At the r2SCAN+rVV10 level, a Si dangling bond (backed by three Si, a centre of the Pb family) near the interface of SiO2 on Si(110) (0.9 Å into the Si from interface 1, total charge 0, reaction: Si• + H2 → Si-H + H) (remark: one path at one site in one model; the same calculation in HSE06 missed its lab check) shows a reaction energy from separated reactants to separated products of 1.19 eV.

At the DFT (r2SCAN) level, the yttrium–vacancy complex (Y_Hf–V_O) in baddeleyite-type hafnium oxide (charge +1, on the O site with 3 Hf at 2.04 to 2.14 Å, atom: Y with 6 O at 2.15 to 2.30 Å, part of the defect) shows a Bader charge of Y (ground state) of 2.21 e.

According to hybrid DFT (HSE06), B on Ga's site next to Cd on Ga's site in wurtzite GaN (P63mc) (charge 0, spin 1/2, about C1 symmetry, nucleus: B with 4 N at 1.61 to 1.67 Å, part of the defect, 1.61 Å from the atom with the most spin) (remark: in a test radical the isotropic part was over 25% off the all-electron value) has a principal ¹¹B hyperfine value (smallest in size) of -15.9 MHz, a principal ¹¹B hyperfine value (middle in size) of -21.3 MHz, a principal ¹¹B hyperfine value (largest in size) of -22.7 MHz and a core-polarization part of the isotropic ¹¹B hyperfine coupling of 1.76 MHz.

According to HSE06-D3(BJ)//r2SCAN+rVV10, the reaction Sn* + 4 F* + Hacnac(g) → Sn vacancy + SnF3(acnac)(g) + HF(g) (acnac = 4-iminopent-2-en-2-olate) at a top Sn atom (originally bonded to 5 O and 1 F) on fluorinated rutile SnO2(110), with 9.3 F per nm² (1.29 nm² cell) (remark: r2SCAN+rVV10 missed its lab check on which materials etch; sensitive to the slab's thickness) has an overall reaction energy per atom removed of 5.05 eV.